Computed values

formula & system & functional & remark & result \\
\hline
bare Ru(0001) & reaction C8H17S* + H2 → OctSH + H* at a full inhibitor layer of 1-octanethiol (bound by OctSH → C8H17S* + ½ H2; 5.7 per nm²), 1.57 nm² cell & rev-vdW-DF2//r2SCAN+rVV10 & r2SCAN+rVV10 missed its lab check on layers' densities and losses; a lower path may exist & TS energy relative to separated reactants 0.85 eV; maximum barrier from a local minimum on the reaction path 1.34 eV \\
TiN(111) with a complete layer of O on the next layer's N sites and H on every third O, carrying the product of O-H* + MoOF$_{4}$ → O-MoOF$_{3}$* + HF & reaction MoOF3* + H2 → MoHOF2* + HF, 0.93 nm² cell & RPBE//r2SCAN+rVV10 & not checked against measurements; the reference surface relaxed to a lower form & TS energy relative to separated reactants 1.40 eV; reaction energy from the separated reactants to the adsorbed products 1.00 eV; net reaction energy with reactants and products at infinite separation 0.96 eV; energy required to desorb the gaseous product -0.04 eV \\